DFT results

r2SCAN predicts that the neutral point defect V_O in β-Li2TiO3 (space group C2/c, #15) (O-rich) has an E_f of 6.2 eV.
r2SCAN predicts that MoIr2Pt6 (space group P-31m) has a calculated band gap of 0.0 eV.
r2SCAN predicts that Y3Ga5GeO14 (space group P321, #150) (no spin) has a ρ_calc of 5.51 g/cc and an E_coh of 5.65 eV atom⁻¹.
r2SCAN gives ScTa24As16S16 (space group Pm, #6) a mean atomic volume of 18 Å^3/atom.